compound  system  theory  remark  result
reaction Mo(N(CH3)2)2* + O* → Mo(CH3NCH2)(N(CH3)2)* + OH* on Mo(111)  -  harmonic transition-state theory on optB88-vdW//rev-vdW-DF2  the same calculation in rev-vdW-DF2 missed its lab check on barriers  log10 of the forward rate constant in site⁻¹ s⁻¹ at 200 °C and unit coverages 4.2; log10 of the forward rate constant in site⁻¹ s⁻¹ at 300 °C and unit coverages 5.7; log10 of the forward rate constant in site⁻¹ s⁻¹ at 400 °C and unit coverages 6.7; log10 of the reverse rate constant in s⁻¹ at 300 °C, per site at unit coverages 9.6
surface reaction NH2_ads → NH_ads + H_ads on Al3Sc(111), Al/Sc termination  -  harmonic transition-state theory on RPBE//rev-vdW-DF2  -  log10 k_f(200 °C) in s⁻¹ 3.2; log10 k_f(300 °C) in s⁻¹ 4.9; log10 k_f(400 °C) in s⁻¹ 6.2; log10 of the reverse rate constant in s⁻¹ at 300 °C, per site at unit coverages 0.0
loss of one ligand from Ir(acac)2* to give Ir(acac)* + acac* on Ir(111)  acac: acetylacetonate  harmonic transition-state theory on r2SCAN+rVV10//rev-vdW-DF2  the same calculation in rev-vdW-DF2 missed its lab check on barriers; the barrier may be too low, as DFT didn't follow the whole path; DFT didn't follow the whole path; the saddle is mainly another motion than the bond's breaking  log10 k_f(200 °C) in s⁻¹ 4.4; log10 k_f(300 °C) in s⁻¹ 6.3; log10 k_f(400 °C) in s⁻¹ 7.7; log10 of the reverse rate constant in s⁻¹ at 300 °C, per site at unit coverages 4.4
reaction CCHCHCHC* + O* → CCHCCHC* + OH* on the Ru(0001) surface  -  harmonic transition-state theory on r2SCAN+rVV10//rev-vdW-DF2  the same calculation in rev-vdW-DF2 missed its lab check on barriers; the barrier may be too low, as DFT didn't follow the whole path  log10 of the forward rate constant in site⁻¹ s⁻¹ at 200 °C and unit coverages -13.7; log10 of the forward rate constant in site⁻¹ s⁻¹ at 300 °C and unit coverages -9.0; log10 of the forward rate constant in site⁻¹ s⁻¹ at 400 °C and unit coverages -5.7; log10 of the reverse rate constant in s⁻¹ at 300 °C, per site at unit coverages 1.9
HCN* → CH* + N* on the Si-terminated (10-11) surface of hexagonal MoSi2  -  harmonic transition-state theory on rev-vdW-DF2  this method missed its lab check on barriers; a much lower path may exist  log10 k_f(200 °C) in s⁻¹ -4.3; log10 k_f(300 °C) in s⁻¹ -1.2; log10 k_f(400 °C) in s⁻¹ 1.0; log10 of the reverse rate constant in s⁻¹ at 300 °C, per site at unit coverages -0.2; log10 of the reaction probability per gas-surface collision at 300 °C -1.1
reaction HCl* → Cl* + H* on Co/Si-terminated CoSi(100) precovered with 8.5 Cl per nm²  surface cell area 1.17 nm²  harmonic transition-state theory on optB88-vdW//rev-vdW-DF2  the same calculation in rev-vdW-DF2 missed its lab check on clean surfaces' barriers; the surface itself rearranges  log10 k_f(200 °C) in s⁻¹ 2.4; log10 k_f(300 °C) in s⁻¹ 3.9; log10 k_f(400 °C) in s⁻¹ 5.0; base-10 logarithm of the reaction probability per incident gas molecule at 300 °C, if not blocked by the layer -8.0
surface reaction N(CH3)2_ads → CH3NCH2_ads + H_ads on NiSi(111), Ni/Si termination  -  harmonic transition-state theory on RPBE//rev-vdW-DF2  -  log10 k_f(200 °C) in s⁻¹ 2.4; log10 k_f(300 °C) in s⁻¹ 4.1; log10 k_f(400 °C) in s⁻¹ 5.4; log10 of the reverse rate constant in s⁻¹ at 300 °C, per site at unit coverages 2.1
dissociation of adsorbed CHCHC into adsorbed CCHC and H on CN-precovered Rh(111) (2.0 CN per nm²)  surface cell area 1.01 nm²  harmonic transition-state theory on optB88-vdW//rev-vdW-DF2  the same calculation in rev-vdW-DF2 missed its lab check on clean surfaces' barriers  log10 k_f(200 °C) in s⁻¹ 4.7; log10 k_f(300 °C) in s⁻¹ 6.2; log10 k_f(400 °C) in s⁻¹ 7.2; log10 of the reverse rate constant in s⁻¹ at 300 °C, per site at unit coverages 9.0
*MoO2I2 → *MoOI2 + *O on Mo5Si3(110) (Si-terminated)  -  harmonic transition-state theory on RPBE//rev-vdW-DF2  it probably has a faster way to split  log10 k_f(200 °C) in s⁻¹ 7.2; log10 k_f(300 °C) in s⁻¹ 8.1; log10 k_f(400 °C) in s⁻¹ 8.8; log10 of the reverse rate constant in s⁻¹ at 300 °C, per site at unit coverages 0.9; log10 of the reaction probability per gas-surface collision at 300 °C 0.0
surface reaction CH4_ads → CH3_ads + H_ads on NiAl(110), Al/Ni termination  -  harmonic transition-state theory on rev-vdW-DF2  this method missed its lab check on barriers  log10 k_f(200 °C) in s⁻¹ -2.3; log10 k_f(300 °C) in s⁻¹ 0.0; log10 k_f(400 °C) in s⁻¹ 1.6; log10 of the reverse rate constant in s⁻¹ at 300 °C, per site at unit coverages 6.8; log10 of the reaction probability per gas-surface collision at 300 °C -11.7
SiCl* → Cl* + Si* on Cu(111)  -  harmonic transition-state theory on optB88-vdW//rev-vdW-DF2  the same calculation in rev-vdW-DF2 missed its lab check on barriers  log10 k_f(200 °C) in s⁻¹ 6.6; log10 k_f(300 °C) in s⁻¹ 7.7; log10 k_f(400 °C) in s⁻¹ 8.4; log10 of the reverse rate constant in s⁻¹ at 300 °C, per site at unit coverages 10.1
bimolecular surface reaction of AlH3F and WOF3 adsorbates to WHOF3 and AlH2F adsorbates on the (110) face of tungsten  -  harmonic transition-state theory on optB88-vdW//rev-vdW-DF2  the same calculation in rev-vdW-DF2 missed its lab check on barriers; the saddle is only one stage's, and another may be higher; DFT didn't follow the whole path  log10 of the forward rate constant in site⁻¹ s⁻¹ at 200 °C and unit coverages -1.2; log10 of the forward rate constant in site⁻¹ s⁻¹ at 300 °C and unit coverages 1.3; log10 of the forward rate constant in site⁻¹ s⁻¹ at 400 °C and unit coverages 3.1; log10 of the reverse rate constant in s⁻¹ at 300 °C, per site at unit coverages 7.7
the reaction Ni(CH3N(CH3)CH2C(CH3)O)(dmap)* → Ni(dmap)* + CH3N(CH3)CH2C(CH3)O* on Ni(111)  dmap: 1-dimethylamino-2-propoxide  harmonic transition-state theory on RPBE//rev-vdW-DF2  no saddle was found on the path  log10 k_f(200 °C) in s⁻¹ 11.6; log10 k_f(300 °C) in s⁻¹ 12.1; log10 k_f(400 °C) in s⁻¹ 12.4; log10 of the reverse rate constant in s⁻¹ at 300 °C, per site at unit coverages 6.6